Calculated properties

1. Hf1 La1 Ni2 (space group Amm2): DFT (r2SCAN) density of states N(E) averaged over approximately EF ± 0.2 eV 0.722 states/eV per atom, ⟨vF⟩ 3.704 10⁵ m/s, Drude ħω_p (rms average over x, y and z) 4.106 eV, directionally averaged resistivity–mean free path product 12.57 10⁻¹⁶ Ω m²